DFT results

We ran r²SCAN+rVV10 on Pb1 Rb2 S1 Te1 (No. 11) and found that its density of states effective mass for electrons is 1.5 m_0, its effective density of states for electrons at room temperature is 4.6e+19 cm^-3, its gap to the next-higher conduction band is 0.95 eV, its effective mass of holes is 0.86 m_0, its valence band DOS mass is 2.5 m_0 and its effective valence band density of states (300 K) is 9.8e+19 cm^-3.

When RbCaTiBr6 (C2/c) is calculated with r²SCAN+U+rVV10, the density of states effective mass for electrons is 7.5 m_0, the effective density of states for electrons at room temperature is 5.2e+20 cm^-3, the energy of the next same-spin conduction band above the lowest conduction band is 0.00 eV, the separation between E_c↑ and E_c↓ is 0.67 eV, the effective mass of holes is 11 m_0 and the valence band DOS mass is 4.8 m_0.

When Cu1 Er2 O14 S2 Te2 (No. 2) is calculated with r2SCAN, the density of states effective mass for electrons is 19 m_0, the effective density of states for electrons at room temperature is 2.1e+21 cm^-3, the energy of the next same-spin conduction band above the lowest conduction band is 2.13 eV, the valence band DOS mass is 17 m_0, the effective valence band density of states (300 K) is 1.8e+21 cm^-3 and the E(VB) − E(VB−1) in the spin channel of the valence-band maximum is 0.32 eV.

When RaNi2F6 (P-31m) is calculated with r²SCAN+U, the density of states effective mass for electrons is 26 m_0, the effective density of states for electrons at room temperature is 3.3e+21 cm^-3, the energy of the next same-spin conduction band above the lowest conduction band is 0.00 eV, the effective mass of holes is 11 m_0, the valence band DOS mass is 12 m_0 and the effective valence band density of states (300 K) is 1e+21 cm^-3.

We ran r²SCAN+U on Ca1 Cr3 O13 P3 (No. 11) and found that its density of states effective mass for electrons is 4.6 m_0, its effective density of states for electrons at room temperature is 2.5e+20 cm^-3, its energy of the next same-spin conduction band above the lowest conduction band is 0.59 eV, its separation between E_c↑ and E_c↓ is 0.00 eV, its effective mass of holes is 9.6 m_0 and its valence band DOS mass is 7.5 m_0.

When Cl9 Cu1 K3 Mg2 (No. 12) is calculated with r2SCAN, the density of states effective mass for electrons is 3.6 m_0, the effective density of states for electrons at room temperature is 1.7e+20 cm^-3, the energy of the next same-spin conduction band above the lowest conduction band is 3.74 eV, the effective mass of holes is 2.8 m_0, the valence band DOS mass is 5.9 m_0 and the effective valence band density of states (300 K) is 3.6e+20 cm^-3.

When I6 K5 Na1 (No. 12) is calculated with r²SCAN+rVV10, the density of states effective mass for electrons is 0.33 m_0, the effective density of states for electrons at room temperature is 4.8e+18 cm^-3, the gap to the next-higher conduction band is 1.26 eV, the effective mass of holes is 2.3 m_0, the valence band DOS mass is 3.6 m_0 and the effective valence band density of states (300 K) is 1.7e+20 cm^-3.

When Bi1 K4 O12 Pu3 (No. 139) is calculated with r2SCAN, the density of states effective mass for electrons is 1.3 m_0, the effective density of states for electrons at room temperature is 3.5e+19 cm^-3, the energy of the next same-spin conduction band above the lowest conduction band is 0.00 eV, the separation between E_c↑ and E_c↓ is 0.22 eV, the effective mass of holes is 4.2 m_0 and the valence band DOS mass is 4.9 m_0.

We ran r2SCAN on F4 Sr1 Zn1 (No. 140) and found that its density of states effective mass for electrons is 0.58 m_0, its effective density of states for electrons at room temperature is 1.1e+19 cm^-3, its gap to the next-higher conduction band is 2.61 eV, its effective mass of holes is 4.4 m_0, its valence band DOS mass is 12 m_0 and its effective valence band density of states (300 K) is 9.9e+20 cm^-3.

When Cs1 O8 Rb1 Tc2 (No. 166) is calculated with r2SCAN, the density of states effective mass for electrons is 10 m_0, the effective density of states for electrons at room temperature is 8e+20 cm^-3, the gap to the next-higher conduction band is 0.00 eV, the effective mass of holes is 7.6 m_0, the valence band DOS mass is 14 m_0 and the effective valence band density of states (300 K) is 1.3e+21 cm^-3.

When Ba2 In1 Te4 (No. 2) is calculated with r²SCAN+rVV10, the density of states effective mass for electrons is 2.4 m_0, the effective density of states for electrons at room temperature is 9.6e+19 cm^-3, the gap to the next-higher conduction band is 0.00 eV, the effective mass of holes is 2.0 m_0, the valence band DOS mass is 3.2 m_0 and the effective valence band density of states (300 K) is 1.5e+20 cm^-3.

When LuScO3 (P63/mmc) is calculated with r2SCAN, the density of states effective mass for electrons is 4.1 m_0, the effective density of states for electrons at room temperature is 2e+20 cm^-3, the gap to the next-higher conduction band is 0.00 eV, the effective mass of holes is 1.4 m_0, the valence band DOS mass is 1.6 m_0 and the effective valence band density of states (300 K) is 5.3e+19 cm^-3.

When Sc3SbO7 (Cmcm) is calculated with r2SCAN, the density of states effective mass for electrons is 2.7 m_0, the effective density of states for electrons at room temperature is 1.1e+20 cm^-3, the gap to the next-higher conduction band is 0.28 eV, the effective mass of holes is 1.5 m_0, the valence band DOS mass is 1.7 m_0 and the effective valence band density of states (300 K) is 5.5e+19 cm^-3.

We ran r2SCAN on Ir1 Rh1 Sn2 Ta2 (No. 6) and found that its density of states effective mass for electrons is 0.71 m_0, its effective density of states for electrons at room temperature is 1.5e+19 cm^-3, its gap to the next-higher conduction band is 0.00 eV, its effective mass of holes is 0.95 m_0, its valence band DOS mass is 1.8 m_0 and its effective valence band density of states (300 K) is 6.1e+19 cm^-3.

We ran r²SCAN+U on Mo1 Nb1 O6 Sn1 (No. 102) and found that its density of states effective mass for electrons is 3.7 m_0, its effective density of states for electrons at room temperature is 1.8e+20 cm^-3, its energy of the next same-spin conduction band above the lowest conduction band is 0.36 eV, its effective mass of holes is 3.4 m_0, its valence band DOS mass is 8.4 m_0 and its effective valence band density of states (300 K) is 6.1e+20 cm^-3.

We ran r²SCAN+rVV10 on C₁₉H₁₃NO (No. 2) and found that its density of states effective mass for electrons is 11 m_0, its effective density of states for electrons at room temperature is 8.7e+20 cm^-3, its gap to the next-higher conduction band is 0.19 eV, its effective mass of holes is 16 m_0, its valence band DOS mass is 11 m_0 and its effective valence band density of states (300 K) is 8.6e+20 cm^-3.